DFT results

DFT (r2SCAN) gives MnCoAl (I4mm) a bulk modulus of 151 GPa. r2SCAN+rVV10 with HSE06 band edges predicts that gallium telluride monolayer on a ruthenium aluminide (110) electrode (remark: this method failed a lab check: a barrier's change between two contacts, against spectra) has an electron barrier of 0.816 eV and a hole barrier of 1.31 eV. r2SCAN with HSE06 band edges gives the InAlAs₂(110)–calcium monosilicide interface (remark: this method failed a lab check: a barrier's change between two contacts on one III–V crystal; this method failed a lab check: a barrier's change between two nitrides or other such compounds on Si or Ge) an electron barrier of -0.347 eV and a hole barrier of 1.71 eV. r2SCAN with HSE06 band edges gives alumina covered by Mn₃Co (remark: a learned potential made the glass; doubtful) a hole barrier of 4.03 eV.